{"formula": "Sr2ScGaO5", "sg": "Ima2", "xc": "GW (G₀W₀@r²SCAN)", "calculated band gap [eV]": 5.15}
{"formula": "monoclinic Rb₃KMg₂Sn₂", "sg": "Pm", "xc": "DFT (r2SCAN)", "ΔHf [eV atom⁻¹]": -0.23}
{"formula": "tetragonal Ni₅Ga₂Si", "sg": "I4/mmm", "xc": "DFT (r2SCAN)", "resistivity–mean free path product along the worst axis [×10⁻¹⁶ Ω m²]": 13.6}
{"formula": "triclinic KCo(SO₄)₂", "sg": "P1̄", "xc": "r²SCAN+U shifted to the HSE06 gap", "calculated absorption edge offset above Eg [eV]": 0.03, "energy at which direct absorption first reaches 10 per micrometre [eV]": 2.85, "linear absorption coefficient (direct transitions, 589 nm) [per μm]": 0.00, "theoretical maximum power conversion efficiency of a 0.5 μm thick solar cell from direct absorption [%]": 8.1}
{"formula": "MgPd2Ag6", "sg": "C2/m", "xc": "DFT (r2SCAN)", "V/N [Å³ per atom]": 16.6}
{"formula": "monoclinic Ba₈CaAu₄", "sg": "C2/m", "xc": "DFT (r2SCAN)", "mean Bader basin volume V_Bader of Ba [Å3]": 42.5, "mean Bader basin volume V_Bader of Ca [Å3]": 96.0, "mean Bader basin volume V_Bader of Au [Å3]": 50.6}
{"formula": "TiTaB", "sg": "Cmcm", "xc": "DFT (r2SCAN)", "reflectivity for light of wavelength 450 nm [%]": 47, "reflectivity for light of wavelength 550 nm [%]": 44, "reflectivity for light of wavelength 633 nm [%]": 46, "reflectivity for light of wavelength 650 nm [%]": 48}
{"formula": "monoclinic C₈H₁₃I₂NO", "sg": "P2₁", "xc": "r²SCAN+rVV10", "modulus of the nitrogen nuclear quadrupole coupling e²Qq/h [MHz]": 1.10, "highest zero-field quadrupole resonance frequency of the N nuclei [MHz]": 1.08}
{"formula": "Mg2GeSe4", "sg": "I-42m", "xc": "r²SCAN+rVV10", "calculated band gap [eV]": 2.39, "measured": "Mg2GeSe4 (orthorhombic, Pnma): band gap = 2.02 eV (single crystal)"}
{"formula": "Sr4MgRh3O12", "sg": "Im-3m", "xc": "DFT (r2SCAN)", "remark": "metallic, and in good metals electrons carry most of the heat", "bulk-to-shear modulus ratio": 2.03, "compressional wave velocity [km/s]": 6.50, "transverse acoustic velocity [km/s]": 3.55, "average sound speed v_avg [km/s]": 3.95, "θD [K]": 511, "minimum lattice contribution to the thermal conductivity [W/(m K)]": 1.4}
{"formula": "tetragonal Ba₂Pd₄AgSb₃", "sg": "P4̄m2", "xc": "DFT (r2SCAN)", "occupation n_5p per Ba atom": 6.0, "normalized first moment of the occupied Ba 5p projected density of states about EF [eV]": -13.40, "occupation n_4d per Pd atom": 9.4, "normalized first moment of the occupied Pd 4d projected density of states about EF [eV]": -2.92, "occupation n_4d per Ag atom": 9.9, "normalized first moment of the occupied Ag 4d projected density of states about EF [eV]": -4.57}
{"formula": "monoclinic CsLaSiO₄", "sg": "P2₁/m", "xc": "DFT (r2SCAN)", "occupation n_5p per Cs atom": 5.9, "occupied Cs 5p band center relative to the valence band maximum [eV]": -6.51, "occupation n_5d per La atom": 1.1, "occupied La 5d band center relative to the valence band maximum [eV]": -2.15, "occupation n_4f per La atom": 0.2, "occupied La 4f band center relative to the valence band maximum [eV]": -1.23}
{"formula": "Pd7Pt2In3", "sg": "Fmmm", "xc": "DFT (r2SCAN)", "resistivity–mean free path product along the worst axis [×10⁻¹⁶ Ω m²]": 15.5}
{"formula": "tetragonal Ca₂TiIr₄Ge₃", "sg": "P4̄m2", "xc": "DFT (r2SCAN)", "mean Bader basin volume V_Bader of Ca [Å3]": 13.0, "mean Bader basin volume V_Bader of Ti [Å3]": 10.6, "mean Bader basin volume V_Bader of Ir [Å3]": 24.2, "mean Bader basin volume V_Bader of Ge [Å3]": 15.8}
{"formula": "monoclinic FeGe₂", "sg": "C2/m", "xc": "DFT (r2SCAN)", "ωp [eV]": 2.55, "rms Fermi velocity ⟨v_F²⟩^(1/2) [×10⁵ m/s]": 3.77, "product of resistivity and mean free path [×10⁻¹⁶ Ω m²]": 29.8, "minimum unscreened plasma frequency [eV]": 1.83, "max. plasma freq. [eV]": 3.27, "ρλ product along the best axis [×10⁻¹⁶ Ω m²]": 18.5}
{"formula": "orthorhombic CaMgIrSn", "sg": "Cmc2₁", "xc": "DFT (r2SCAN)", "average net Bader charge per Ca atom [e]": 1.37, "average net Bader charge per Mg atom [e]": 1.48, "average net Bader charge per Ir atom [e]": -2.32, "average net Bader charge per Sn atom [e]": -0.52}
{"formula": "triclinic SrAgW₂O₈", "sg": "P1̄", "xc": "DFT (r2SCAN)", "electric field gradient Vzz at Ag [×10²¹ V/m²]": -2.50, "silver electric field gradient (EFG) asymmetry parameter": 0.97, "electric field gradient Vzz at Sr [×10²¹ V/m²]": 8.72, "strontium electric field gradient (EFG) asymmetry parameter": 0.44, "modulus of the strontium nuclear quadrupole coupling e²Qq/h [MHz]": 64.3, "highest zero-field quadrupole resonance frequency of the Sr nuclei [MHz]": 10.5}
{"formula": "monoclinic GaVO₃", "sg": "P2₁/m", "xc": "r²SCAN+U", "electric field gradient Vzz at Ga [×10²¹ V/m²]": -6.49, "gallium electric field gradient (EFG) asymmetry parameter": 0.93, "modulus of the gallium nuclear quadrupole coupling e²Qq/h [MHz]": 26.8, "highest zero-field quadrupole resonance frequency of the Ga nuclei [MHz]": 15.2, "electric field gradient Vzz at V [×10²¹ V/m²]": 5.71, "vanadium electric field gradient (EFG) asymmetry parameter": 0.52}
{"formula": "Hf2TiNi4Sb4", "sg": "I-42m", "xc": "DFT (r2SCAN)", "valence-band hole effective mass within the ab plane [m0]": 0.43}
{"formula": "monoclinic VOF", "sg": "P2₁/c", "xc": "r²SCAN+U", "first-neighbor distance r(V–O) [Å]": 1.85, "first-neighbor distance r(V–F) [Å]": 2.09}
{"formula": "TaV2Ga", "sg": "P4/mmm", "xc": "DFT (r2SCAN)", "occupation n_4p per Ga atom": 2.6, "normalized first moment of the occupied Ga 4p projected density of states about EF [eV]": -3.10}
{"formula": "orthorhombic V₃Ru₃Rh₂", "sg": "Pmmm", "xc": "DFT (r2SCAN)", "D(EF) [per eV per atom]": 0.92}
{"formula": "tetragonal Sc₅Co₂Cu", "sg": "I4/mcm", "xc": "DFT (r2SCAN)", "Sc 3d PDOS at EF (states/eV/Sc atom)": 0.87, "Co 3d PDOS at EF (states/eV/Co atom)": 0.44, "Cu 3d PDOS at EF (states/eV/Cu atom)": 0.079}
{"formula": "rhombohedral CeNCl", "sg": "R3̄m", "xc": "r²SCAN+rVV10", "E(VB) − E(VB−1) [eV]": 0.90}